{"compound": "orthorhombic Ti2N2O", "space_group": "Cmc21, #36", "method": "DFT (PBEsol)", "remark": "without LO-TO splitting", "highest zone-center phonon [cm⁻¹]": 870}
{"compound": "hexagonal HfN", "space_group": "P63/mmc, #194", "method": "DFT (PBE)", "remark": "without LO-TO splitting", "highest zone-center phonon [cm⁻¹]": 640}
{"compound": "SnSi2Ge3", "space_group": "I-4m2", "system": "+3% biaxial strain in the (001) plane, other dimensions held", "method": "PET-OMat-S (machine-learned potential)", "remark": "without LO-TO splitting", "highest zone-center phonon [cm⁻¹]": 348}
{"compound": "InAlB2N4", "space_group": "R3m", "method": "DFT (PBEsol)", "remark": "without LO-TO splitting", "highest zone-center phonon [cm⁻¹]": 1204}